Calculated properties

organosilicate glass (SiCOH) with 25% of its bridges as Si-CH2-Si (Si32C16O48H32 model), reaction Si-O + H2O → Si-OH + H-O of one molecule with one Si-O bond, one bond chosen as representative, 1.64 Å long, coordination 2 O + 2 C at the attacked Si and 2 Si at the leaving O, angle at that O 131° by r2SCAN on r2SCAN+rVV10 geometries (remark: the same calculation in r2SCAN+rVV10 missed its lab check on reaction energies; the glass is a bond-switching model) => reaction energy (from the free gas and the empty glass, negative if favourable) 1.01 eV
tetragonal CuAl2 in I4/mcm, tetragonal, pair of O atoms occupying interstitial sites, θ-phase structure, supercell of 96 sites, pair separation 4.42 Å, no shared host neighbors, 4 Al neighbors per O by r2SCAN (remark: leaves out electrons at density maxima between the atoms) => Bader charge of O -1.83 e
near-interface trivalent germanium (two Ge back bonds, one O back bond), Al2O3 on Ge(001), 0.9 Å into the Ge from interface 1, the upper (001) face of Ge against Al2O3, total charge 0, reaction: Ge• + H2 → Ge-H + H by r2SCAN (remark: one path at one site in one model; the released atom ends up bonded, not free; only H's modes are counted; not checked against measurements) => zero-point correction to the forward barrier (with hydrogen) -0.079 eV, zero-point correction to the forward barrier (with deuterium) -0.056 eV, zero-point correction to the reverse barrier (with hydrogen) -0.119 eV, zero-point correction to the reverse barrier (with deuterium) -0.085 eV, zero-point correction to the reaction energy (with hydrogen) 0.040 eV, zero-point correction to the reaction energy (with deuterium) 0.028 eV
the gas-phase reaction RhF3 → RhF2 + F by a collision-limit estimate on ωB97M-V//PBE0-D3(BJ) with Lindemann falloff (remark: not checked against measurements; unsure, as CCSD(T) disagrees) => log10 of an upper bound on the rate constant in s⁻¹ (300 °C, in 100 Pa of N2) -8.8
3C-silicon carbide, Mn incorporated on the C sublattice by r2SCAN with HSE06 band edges (remark: a further charge may be stable; this method missed its lab check) => highest stable charge 2 e, lowest stable charge 0.00 e
non-crystalline In2O3, O atom (neighbours In at 2.11 Å (which has 5 O), In at 2.13 Å (6 O), In at 2.16 Å (6 O), In at 2.44 Å (5 O)), defect-free, melt-quenched sample 4 by HSE06 ΔSCF on r2SCAN geometries (remark: not checked against measurements; a learned potential made the glass) => core-level O 1s binding-energy shift (relative to its element's mean in the defect-free film) 0.03 eV
SiI3OCH(CH2N(CH3)2)(CH3)* → dmap* + SiI3* on Si-terminated NiSi2(111), dmap: 1-dimethylamino-2-propoxide by harmonic transition-state theory on RPBE//rev-vdW-DF2 (remark: only an estimate, as no saddle converged) => log10 of the backward rate constant in s⁻¹ (300 °C, per site at unit coverages) -0.1, log10 of the reaction probability per collision from the gas (300 °C) -16.1
O vacancy in the vicinity of the a-InGaZnO4/a-SiO2 interface (model no. 2), 1.2 Å into the amorphous InGaZnO4 from interface 1, total charge +2, reaction: H in the O vacancy + H on a nearby anion → the vacancy + H2 by r2SCAN + harmonic transition-state theory (remark: one path at one site in one model; the reactants have a lower arrangement; only H's modes are counted; no tunnelling; not checked against measurements) => kinetic isotope effect on the forward rate, hydrogen over deuterium (at 125 °C) 3.2, kinetic isotope effect on the forward rate, hydrogen over deuterium (at 400 °C) 2.1
amorphous Al2O3 with 7.2 OH per nm², carrying the product of O-H* + Ru(EtCp)2 → O-Ru(EtCp)* + EtCpH, reaction Ru(EtCp)* + H2 → RuH(EtCp)* + H* (with that H on an atom that held the fragment), 1.11 nm² cell by optB88-vdW//r2SCAN+rVV10 (remark: not checked against measurements; one patch of a glass that a learned potential made; the adsorbed molecule has a nearly broken bond; the slab has a lower form) => activation barrier (from the adsorbed state) 0.80 eV
cubic RuAl in Pm-3m, cubic, (111) biaxial tension, equal in-plane strains, zero out-of-plane normal stress by r2SCAN (remark: run without spin, though a magnetic state lies lower at the highest stress; past the first instability in r2SCAN) => volume change (at 22% biaxial strain) 38.6 %, volume change (at 24% biaxial strain) 42.5 %
cubic C in Fd-3m, cubic, vanadium interstitial defect, at the lowest point of the migration energy curve by PBEsol (remark: a rival form or path lies close; the same calculation in r2SCAN missed its lab check) => lowest principal value of the elastic dipole (positive if it expands the crystal) (charge 0) 21.3 eV, middle principal value of the elastic dipole (positive if it expands the crystal) (charge 0) 45.1 eV, highest principal value of the elastic dipole (positive if it expands the crystal) (charge 0) 90.0 eV
reaction Te(SH)(g) + e⁻ → Te⁺(g) + SH⁻(g) + e⁻ by CCSD(T)//ωB97X-D3(BJ) (remark: not checked against measurements) => thermochemical threshold energy at 0 K 8.79 eV
ZrO2 (polar orthorhombic Pca2₁) doped with Sr on 6.25% of the cation sublattice and charge-balanced by vacancies on 3.12% of O sites, 0 GPa, one Zr30Sr2O62 quasirandom supercell, spatially uniform +P to −P switching, cross-plane oxygen motion through Pbcm by r2SCAN+rVV10 (remark: this method missed its lab check; real films switch at far lower fields) => intrinsic coercive field from the path's steepest slope (forward) 15.1 MV/cm, intrinsic coercive field from the path's steepest slope (backward) 15.1 MV/cm
non-crystalline Ga2O3, Ga atom (bonded to 4 O at 1.81 to 1.88 Å), defect-free, melt-quenched sample 4 by r2SCAN (remark: such values missed their lab check; a learned potential made the glass) => quadrupole coupling C_Q of ⁷¹Ga -20.0 MHz, field-gradient asymmetry η 0.39
rutile TiO2, vanadium-on-titanium substitution by r2SCAN => Bader charge of the V atom (defect charge +1) 2.38 e, Bader charge of the V atom (defect charge 0) 2.22 e, Bader charge of the V atom (defect charge -1) 2.01 e, Bader charge of the V atom (defect charge -2) 1.87 e
barium-doped ZrO2, antipolar orthorhombic phase (Pbca), 3.12% of cation sites doped, 1.56% of oxygen sites vacant as compensation, coherent with the (111) plane of the polar phase at -1% biaxial strain, in its own most stable orientation, one SQS supercell (Zr31BaO63) by HSE06 on r2SCAN+rVV10 geometries (remark: not checked against measurements) => computed band gap (counting any defect levels) 5.34 eV
F–Cu pair (neutral atoms, isolated), lowest state found, classical two-body scattering using the repulsive portion of V(R), COM collision energy by scalar-relativistic PBE0 (remark: not checked against measurements) => momentum-transfer cross section (at 100 eV) 2.30 Å², momentum-transfer cross section (at 300 eV) 1.32 Å², momentum-transfer cross section (at 1000 eV) 0.644 Å², momentum-transfer cross section (at 3000 eV) 0.298 Å²
SiH3(NiPr2) adsorbed on Si(100)-(2×1) with one OH and one H per dimer, all OH on the same side of the row, coverage 0.85 × 10¹⁴ cm⁻², molecular state by ωB97M-V//r2SCAN+rVV10 (remark: not checked against measurements) => adsorption energy (negative if bound) -0.75 eV
amorphous gallium zinc oxide with an atomic Ga:Zn ratio of 1:5, Zn atom (with a share of the trapped electrons; neighbours O at 1.96 and 2.07 Å; nearest metal Zn at 2.41 Å; 3.46 Å from the defect) at interstitial H (charge -1; as a hydroxyl; nearest metals Zn at 2.5 Å, Zn at 2.5 Å, Zn at 2.6 Å, Zn at 2.6 Å and Zn at 3.1 Å) by r2SCAN (remark: not checked against measurements; a learned potential made the glass; metals trap two of the electrons, and in HSE06 such forms are almost never as stable as charge +1; includes a lasting rearrangement of the glass; without the cell's charged background, about 0.2 eV higher per unit of positive charge; with the core hole its sign may differ) => initial-state Zn 1s binding-energy shift (relative to its element's mean in the defect-free film) 0.88 eV, initial-state Zn 1s binding-energy shift (relative to the same atom without the defect) 0.91 eV
gas-phase ion-pair formation e⁻ + AlMe2(O2CH) → AlMe2⁺ + O2CH⁻ + e⁻ by ωB97M-V//ωB97X-D3(BJ) (remark: not checked against measurements) => thermochemical threshold energy at 0 K 8.65 eV
NH3 on hydroxyl-covered rutile SnO2 (110) with μ1-OH and bridging OH densities of 4.7 and 4.7 nm⁻², respectively, coverage 0.78 × 10¹⁴ cm⁻², molecular state by RPBE-D3//r2SCAN+rVV10 (remark: not checked against measurements; depends on the slab's thickness; at best metastable, as a reacted form is lower in r2SCAN+rVV10) => adsorption energy (negative if bound) -0.53 eV
bare Ru(0001) surface, reaction Hf(OtBu)4 → C16H35HfO4* + H* (by C-H scission; Hf(OtBu)4 = tetrakis(tert-butoxo)hafnium) at a full inhibitor layer of (dimethylamino)trimethylsilane (bound by SiMe3(NMe2) → SiC5H14N* + ½ H2; 1.9 per nm²), less one molecule per cell,, 1.57 nm² periodic slab, gas held at 10 Pa by transition-state theory on rev-vdW-DF2//r2SCAN+rVV10 (remark: not checked against measurements; an unconfirmed saddle; assumes that the H is carried off; the inhibitors move aside, over an unknown barrier; with estimated vibrations) => log10 of the net rate per site in s⁻¹, ignoring competing reactions (150 °C) 0.3, log10 of the net rate per site in s⁻¹, ignoring competing reactions (250 °C) -0.9, log10 of the net rate per site in s⁻¹, ignoring competing reactions (350 °C) -1.6
aqueous cleavage of the Si-O bond of Si(OH)2-O in the ring Si(OH)2O(Si(OH)2O)3 (a cluster model of SiO2) by water, model with 3 extra explicit waters, reacting associatively in pure water by r2SCAN-D4/SMD//B3LYP-D4 (remark: this method missed its lab check; the change with temperature is unreliable) => log10 of the Eyring rate per bond in s⁻¹ (80 °C, in pure water) 0.9, log10 of the Eyring rate per bond in s⁻¹ (160 °C, in pure water) 2.3
gas-phase electron-impact dissociative ionization e + W(CO)3 → W(CO)2⁺ + CO + 2e by r2SCAN-D4//ωB97X-D3(BJ) (remark: not checked against measurements; a ground state's spin is unsure) => thermochemical threshold energy at 0 K 10.56 eV